DFT results

non-defect O atom near the interface of a-In3GaZn2O8 with an a-HfO2 overlayer, 2.5 Å into the amorphous In3GaZn2O8 from interface 1, total charge +1, reaction: O-H → H on another O, sought towards the channel's middle by DFT-r2SCAN (remark: one path at one site in one model; not checked against measurements) -> E_a (forward) 0.29 eV, reverse barrier 0.87 eV, reaction energy -0.59 eV
O vacancy near the o-Hf0.5Zr0.5O2(100)/a-SiO2 interface, 0.7 Å into the orthorhombic Hf0.5Zr0.5O2 from interface 1, total charge +2, reaction: H in the O vacancy + H on a nearby anion → the vacancy + H2 by HISS (remark: one path at one site in one model; not checked against measurements) -> E_a (forward) 1.26 eV, reverse barrier 0.30 eV, reaction energy 0.96 eV
non-defect O atom near the interface of a-InGa3Zn2O8 with an a-Al2O3 overlayer, 1.2 Å into the amorphous Al2O3 from interface 2, total charge +1, reaction: O-H → H on another O, sought towards the channel's middle by DFT-HSE06 (remark: one path at one site in one model; not checked against measurements) -> E_a (forward) 0.90 eV
Si dangling bond (backed by two Si and one O) near the interface of SiO2 on Si(001) (model 3), 0.7 Å into the Si from interface 2, total charge 0, reaction: Si• + H2O → Si-OH + H by DFT-r2SCAN (remark: one path at one site in one model; the released atom ends up bonded, not free; an end point may not be fully relaxed; not checked against measurements) -> E_a (forward) 0.06 eV, reverse barrier 1.04 eV, reaction energy -0.98 eV
Si dangling bond back-bonded to three O atoms near the interface of SiO2 on Si0.5Ge0.5(001) strained to Si, 3.6 Å into the amorphous SiO2 from interface 2, total charge 0, reaction: Si• + H2O → Si-OH + H by LC-ωPBE (remark: one path at one site in one model; an end point may not be fully relaxed; more than one step, with one saddle converged; the path dips below its start; not checked against measurements) -> E_a (forward) 0.70 eV
trivalent Si center back-bonded to two Si atoms and one O atom near the Si(001)/HfSiO4 interface, 0.6 Å into the Si from interface 2, the lower (001) face of Si against HfSiO4, total charge 0, reaction: Si• + H2 → Si-H + H by RPBE (remark: one path at one site in one model; the released atom ends up bonded, not free; the same calculation in HSE06 missed its lab check) -> E_a (forward) 0.69 eV, reverse barrier 0.82 eV, reaction energy -0.13 eV
O vacancy in the vicinity of the a-InGaZn4O7/a-Al2O3 interface, 1.4 Å into the amorphous InGaZn4O7 from interface 2, total charge +1, reaction: H in the O vacancy → the vacancy + H on a nearby anion by DFT-HSE06 (remark: one path at one site in one model; not checked against measurements) -> E_a (forward) 1.74 eV
O vacancy in the vicinity of the a-InGaZnO4/a-SiO2 interface, 2.2 Å into the amorphous InGaZnO4 from interface 1, total charge +1, reaction: H in the O vacancy → the vacancy + H on a nearby anion by DFT-HSE06 (remark: one path at one site in one model; an end point may not be fully relaxed; may include a change elsewhere in the stack; not checked against measurements) -> E_a (forward) 1.49 eV
regular Si–O bond near the interface between amorphous SiO2 and amorphous HfO2 on top of it, 1.3 Å into the amorphous SiO2 from interface 1, total charge 0, reaction: Si-O + HF → Si-F + H-O by DFT-r2SCAN (remark: one path at one site in one model; an end point may not be fully relaxed; more than one step, with one saddle converged; the path dips below its start; not checked against measurements) -> E_a (forward) 1.30 eV
dangling bond of N3≡Ga• type near the GaN(1-100)/SiO2 interface, 0.7 Å into the GaN from interface 2, total charge 0, reaction: Ga• + H2 → Ga-H + H by LC-ωPBE (remark: one path at one site in one model; a doubtful saddle; no saddle lies above both ends; not checked against measurements) -> E_a (forward) 1.03 eV, reverse barrier 0.00 eV
near-interface Ge dangling bond backed by three Ge, SiO2 on Ge(001), 0.7 Å into the Ge from interface 1, total charge 0, reaction: Ge• + H2 → Ge-H + H by HISS (remark: one path at one site in one model; not checked against measurements) -> E_a (forward) 1.46 eV, reverse barrier 0.11 eV, reaction energy 1.35 eV
vacant O site near the junction of GeO2 with the (001) surface of Ge, 0.6 Å into the amorphous GeO2 from interface 1, total charge 0, reaction: Ge-Ge + H2 → Ge-H + H-Ge by DFT-HSE06 (remark: one path at one site in one model; the bonds that change differ from those named; may include a change elsewhere in the stack; not checked against measurements) -> E_a (forward) 1.08 eV, reverse barrier 1.87 eV, reaction energy -0.79 eV
near-interface V_O at the cation-terminated In0.5Ga0.5As(001)/Al2O3 interface, 5.8 Å into the amorphous Al2O3 from interface 1, the upper cation-terminated (001) face of In0.5Ga0.5As against Al2O3, total charge +2, reaction: H in the O vacancy + H on a nearby anion → the vacancy + H2 by DFT-r2SCAN (remark: one path at one site in one model; not checked against measurements) -> E_a (forward) 0.39 eV, reverse barrier 0.04 eV, reaction energy 0.34 eV
N dangling bond with three Ga back bonds close to the interface of Al2O3 on (0001) GaN, 1.1 Å into the GaN from interface 2, the N face, (000-1), of GaN against Al2O3, total charge 0, reaction: N• + H2 → N-H + H by LC-ωPBE (remark: one path at one site in one model; the start was held apart, and is no minimum; the released atom ends up bonded, not free; a doubtful saddle; no saddle lies above both ends; not checked against measurements) -> E_a (forward) 0.00 eV
non-defect O atom near the interface of a-InGa3Zn2O8 with an a-HfO2 overlayer, 1.7 Å into the amorphous InGa3Zn2O8 from interface 2, total charge +1, reaction: O-H → H on another O, sought towards the channel's middle by DFT-r2SCAN (remark: one path at one site in one model; not checked against measurements) -> E_a (forward) 0.41 eV, reverse barrier 1.04 eV, reaction energy -0.63 eV
near-interface C dangling bond with three Si neighbours in SiO2 on the polar 4H-SiC surfaces, 0.8 Å into the 4H-SiC from interface 2, the C face, (000-1), of 4H-SiC against SiO2, total charge 0, reaction: C-H + H2O → C-OH + H2 by HISS (remark: one path at one site in one model; an end point may not be fully relaxed; the reactants have a lower arrangement; not checked against measurements) -> E_a (forward) 6.51 eV, reaction energy 2.43 eV
Si dangling bond (backed by one Ge, one O and one Si) near the interface of HfO2/SiO2 on Si0.75Ge0.25(001) strained to Si, 0.6 Å into the Si0.75Ge0.25 from interface 1, the upper (001) face of Si0.75Ge0.25 against SiO2, total charge 0, reaction: Si-F + H2O → Si-OH + HF by DFT-r2SCAN (remark: one path at one site in one model; more than one step, with one saddle converged; not checked against measurements) -> E_a (forward) 3.20 eV, reverse barrier 1.33 eV
a Si dangling bond (backed by two N and one O) near the interface of Si4O5N2 on Si(001), 4.1 Å into the amorphous Si4O5N2 from interface 1, total charge 0, reaction: Si-H + H2O → Si-OH + H2 by DFT-r2SCAN (remark: one path at one site in one model; an end point may not be fully relaxed; more than one step, with one saddle converged; not checked against measurements) -> E_a (forward) 0.03 eV, reverse barrier 1.96 eV
O vacancy in the vicinity of the a-InGaZn4O7/a-HfO2 interface, 0.9 Å into the amorphous InGaZn4O7 from interface 2, total charge 0, reaction: the O vacancy + H2 → 2 H on its cations by DFT-HSE06 (remark: one path at one site in one model; an end point may not be fully relaxed; more than one step, with one saddle converged; not checked against measurements) -> E_a (forward) 0.43 eV, reverse barrier 0.84 eV
Si dangling bond back-bonded to three O atoms near the interface of SiO2 on Si0.75Ge0.25(001) strained to Si, 3.6 Å into the amorphous SiO2 from interface 2, total charge +1, reaction: Si-H + H on an anion → bare Si + H2 by DFT-HSE06 (remark: one path at one site in one model; this method missed its lab check) -> E_a (forward) 0.75 eV, reverse barrier 0.34 eV, reaction energy 0.42 eV
an As dangling bond (backed by two Ga) near the interface of Al2O3 on As-terminated GaAs(001), 0.7 Å into the GaAs from interface 1, the upper As-terminated (001) face of GaAs against Al2O3, total charge 0, reaction: As• + H2 → As-H + H by RPBE (remark: one path at one site in one model; a route with other bond changes is lower; the released atom ends up bonded, not free; not checked against measurements) -> E_a (forward) 0.48 eV
trivalent Si center back-bonded to two Si atoms and one O atom near the Si(001)/HfO2 interface, 0.6 Å into the Si from interface 2, the lower (001) face of Si against HfO2, total charge +1, reaction: Si-H + H on an anion → bare Si + H2 by DFT-r2SCAN (remark: one path at one site in one model; the reactants have a lower arrangement; the same calculation in HSE06 missed its lab check) -> E_a (forward) 1.50 eV, reaction energy 1.45 eV
near-interface Ge dangling bond backed by three Ge, Al2O3 on Ge(001), 0.6 Å into the Ge from interface 2, the lower (001) face of Ge against Al2O3, total charge 0, reaction: Ge• + H2 → Ge-H + H by RPBE (remark: one path at one site in one model; the released atom ends up bonded, not free; an end point may not be fully relaxed; not checked against measurements) -> E_a (forward) 1.59 eV
O vacancy in the vicinity of the a-In3GaZn2O8/a-Al2O3 interface, 1.4 Å into the amorphous Al2O3 from interface 2, total charge +2, reaction: H in the O vacancy + H on a nearby anion → the vacancy + H2 by DFT-HSE06 (remark: one path at one site in one model; the reactants have a lower arrangement; not checked against measurements) -> E_a (forward) 1.28 eV